DFT results

Formula, Case, Method, Remark, Result
bare Cu(111), "ordered monolayer of the carboxylic acid C19H38O2 (R-COOH → RCOO* + ½ H2, R = octadecyl), 3.64 molecules per nm², 1 per cell", BEEF-vdW on rev-vdW-DF2 geometries, not checked against measurements, "reaction energy per molecule (from the uncoated surface and the gas, negative if favourable) -1.44 eV; work function of the uncoated surface 4.99 eV"
hydroxylated α-Al₂O₃(0001) slab with 15.3 bridging OH per nm² of surface, "ordered monolayer of the aminosilane C15H35NSi (O-H* + R-SiMe2(NMe2) → O-SiMe2R* + HNMe2, R = undecyl), 3.41 molecules per square nanometre, with 2 in the computational cell", r2SCAN+rVV10 on rev-vdW-DF2 geometries, not checked against measurements, "reaction energy per molecule (from the uncoated surface and the gas, negative if favourable) -0.29 eV"
"HfO₂(001) (monoclinic, clean surface)", "ordered monolayer of the thiol C12H26S (R-SH → RS* + H*, R = dodecyl, H* on a surface anion), 2.53 molecules per square nanometre, with 2 in the computational cell", BEEF-vdW on rev-vdW-DF2 geometries, not checked against measurements; includes a rearrangement of the surface, "reaction energy per molecule (from the uncoated surface and the gas, negative if favourable) -1.87 eV"
unfunctionalized TiN(100), "ordered monolayer of the phosphonic acid C18H39O3P (R-PO(OH)2 → RPO3* + H2, R = octadecyl), 3.2 molecules per square nanometre, with 2 in the computational cell", r2SCAN+rVV10 on rev-vdW-DF2 geometries, not checked against measurements, "reaction energy per molecule (from the uncoated surface and the gas, negative if favourable) -4.82 eV; work function of the uncoated surface 2.79 eV"
"WO₃(001) (monoclinic, clean surface)", "ordered monolayer of the phosphonic acid C12H11O3P (R-PO(OH)2 → RPO3H* + H*, R = biphenyl-4-yl, H* on a surface anion), 1.84 molecules per square nanometre, with 1 in the computational cell", optB88-vdW on rev-vdW-DF2 geometries, "not checked against measurements; protons moved, so the layer isn't quite the equation's product", "reaction energy per molecule (from the uncoated surface and the gas, negative if favourable) -2.82 eV"
"TiO₂ (anatase, (101) surface, no adsorbates)", "ordered monolayer of the thiol C6H6S (R-SH → RS* + H*, R = phenyl, H* on a surface anion), 3.45 molecules per square nanometre, with 2 in the computational cell", optB88-vdW on rev-vdW-DF2 geometries, not checked against measurements, "reaction energy per molecule (from the uncoated surface and the gas, negative if favourable) -1.17 eV"
bare Mo(110), "ordered monolayer of the thiol C2H6S (R-SH → RS* + ½ H2, R = ethyl), 4.09 molecules per nm², 2 per cell", BEEF-vdW on rev-vdW-DF2 geometries, not checked against measurements, "reaction energy per molecule (from the uncoated surface and the gas, negative if favourable) -2.25 eV; work function of the uncoated surface 4.80 eV"
bare Cu2O(111), "ordered monolayer of the carboxylic acid C11H5F17O2 (R-COOH → RCOO* + H*, R = 1H,1H,2H,2H-perfluorodecyl, H* on a surface anion), 2.15 molecules per nm², 2 per cell", r2SCAN+rVV10 on rev-vdW-DF2 geometries, "not checked against measurements; a non-stoichiometric surface may be more stable; protons moved, so the layer isn't quite the equation's product; includes a rearrangement of the surface", "reaction energy per molecule (from the uncoated surface and the gas, negative if favourable) -2.39 eV"